First-principles data

formula	symmetry	system	theory	remark	result
RuIrO₄	I4₁md, tetragonal	(100) surface plane, 9.5 Å thick film	DFT-PBEsol	-	vacuum work function 5.63 eV
TaMoN	R3m, rhombohedral	(112̄0) surface plane, 5.9 Å thick film	r2SCAN+SOC	-	theoretical electronic band gap 0.00 eV
SrAu₂Sn₂	P1̄, triclinic	-	WC	-	mean density of states in a window of roughly ±0.4 eV centred on EF 0.391 states/eV per atom
CsHg2InSe4	I222	(100) surface, 13.7 Å film	WC	-	theoretical electronic band gap 1.81 eV
L12 PtNi₃	-	Mn substitutional on Ni (Mn_{Ni}), 1/24 substitution	r2SCAN+rVV10	-	substitution energy E_sub -0.94 eV
ordered ZnTa₁.₅Nb₀.₅N₄	R3̄m, rhombohedral	-	mBEEF	-	me* 0.20 m₀
CuAl₅	P4/mmm, tetragonal	-	DFT (r2SCAN)	-	length of lattice vector a 2.787 Å; unit cell dimension c 11.64 Å
W₃GaAl₃Ge₂	C2, monoclinic	(001) surface plane, 6.7 Å thick film	optPBE-vdW	doubtful: it includes the strain energy of another functional's geometry	γ_surf 2.01 J/m2
CoNi₃Al₄	P4/mmm, tetragonal	-	DFT (r2SCAN)	-	length of lattice vector a 5.692 Å; unit cell dimension c 2.891 Å
TiAgAl₂	P4mm, tetragonal	(110) surface plane, 10.5 Å thick film	hybrid DFT (HSE06)	-	vacuum work function 4.11 eV
Zr₂TiGa₂	P4/mbm, tetragonal	(101) surface plane, 11.6 Å thick film	DFT (r2SCAN)	-	vacuum work function 3.63 eV
YCoSi	P4/nmm, tetragonal	-	DFT-PBEsol	-	V/N 16.8 Å^3/atom
inverse Heusler Mn₂FeGa	F4̄3m, cubic	-	DFT-PBEsol	doubtful	V/N 11.4 Å^3/atom
CrWN₂	R3m, rhombohedral	(112̄0) surface plane, 7.1 Å thick film	PBEsol+DMFT	not the ground state	maximum long-time d-shell magnetic moment in the paramagnetic phase 4.277 μB; max. instantaneous d moment 4.369 μB
MnAu₁₂Ag₃	P4/mmm, tetragonal	neutral Au vacancy (V_{Au}) (site 2 of 5), relative to the pure elements, supercell of 32 atoms	r2SCAN+rVV10	doubtful: it includes the strain energy of another functional's geometry	ΔEf 0.95 eV
La₄Ir₄Zn₃Pd	P2/m, monoclinic	-	DFT-PBEsol	-	mean density of states in a window of roughly ±0.4 eV centred on EF 0.585 states/eV per atom; VRH shear modulus G 40.22 GPa; Young's modulus (Voigt–Reuss–Hill average) 109.6 GPa; highest zone-center phonon frequency of the computed cell 245.8 cm-1; E_mix (ref. LaIrPd and LaIrZn, both Imma) -31.21 meV per atom; ν (Hill average) 0.363
Cs₂PbF₂Cl₂	I4/mmm, tetragonal	(100) surface plane, 4.9 Å thick film	hybrid DFT (HSE06)	-	theoretical direct gap Eg,dir 5.434 eV
Ca₂PtPd	P4/mmm, tetragonal	Ag substitutional on Pd (Ag_{Pd}), 1/8 substitution	DFT (r2SCAN)	-	substitution energy E_sub 0.57 eV
BiAt	C2/m, monoclinic	Sb substitutional on Bi (Sb_{Bi}) (3-fold site), 1/12 substitution	HSE06+D3(BJ)	doubtful: it includes the strain energy of another functional's geometry	substitution energy E_sub 0.07 eV
SrFeO₂Cl	C2/m, monoclinic	(100) surface plane, 9.5 Å thick film	DFT-PBEsol	not the ground state	total magnetic moment per atom 0.70 μB per atom
La₄SbSe₂S	Imma, orthorhombic	(110) surface plane, 9.1 Å thick film	HISS	-	theoretical electronic band gap 0.00 eV
TiV2NiSi2	R-3m	(11-20) surface, 3.7 Å film	DFT (r2SCAN)	-	vacuum work function 5.02 eV
magnesium heptaboride	C2/m, monoclinic	Pb substitutional on B (Pb_{B}) (site 2 of 5), 1/56 substitution	DFT (r2SCAN)	-	length of lattice vector a 10.17 Å; lattice parameter b 10.68 Å; unit cell dimension c 6.084 Å; average nearest-neighbor distance at the 3-coordinate dopant site 2.171 Å; relative change in mean atomic volume 5.303 %
Y5TaNbO12	C2	-	MACE-MPA-0 (machine-learned potential)	-	V/N 13.7 Å^3/atom
LiBa₄Ta₃O₁₂	Im3̄m, cubic	neutral Li-on-Ta antisite defect (Li_{Ta}), relative to the pure elements, supercell of 40 atoms	hybrid DFT (HSE06)	doubtful: it includes the strain energy of another functional's geometry	ΔEf 13.30 eV
TiNbSi₂As₂	P4mm, tetragonal	neutral Si vacancy (V_{Si}), simulation box of 24 atoms	DFT (r2SCAN)	-	average outward displacement of the defect's nearest neighbors -0.009 Å; maximum displacement of a host atom from its unrelaxed position 0.088 Å
MoNi2Cu	P4/mmm	(110) surface, 7.3 Å film	DFT-PBEsol	doubtful	mean density of states in a window of roughly ±0.2 eV centred on EF 0.887 states/eV per atom
FrAuI₂Cl	I4/mmm, tetragonal	-	DFT-PBEsol	-	me* 0.15 m₀
IrIn2	Fm-3m	(110) surface, 6.7 Å film	optB88-vdW	-	vacuum work function 4.62 eV
ZnWF₆	R3̄, rhombohedral	neutral W vacancy (V_{W}), simulation box of 32 atoms	DFT (r2SCAN)	-	average outward displacement of the defect's nearest neighbors 0.747 Å; maximum displacement of a host atom from its unrelaxed position 0.803 Å
ordered Mg₀.₅Zn₀.₅Ga₂O₄	C2/m, monoclinic	neutral Ga vacancy (V_{Ga}) (4-fold site), simulation box of 28 atoms	hybrid DFT (HSE06)	-	net μ_spin per cell 3 μB; maximum local spin moment 0.673 μB
InBi₃Te₄	I4/mmm, tetragonal	-	SevenNet-l3i5 (machine-learned potential)	-	V/N 34.2 Å^3/atom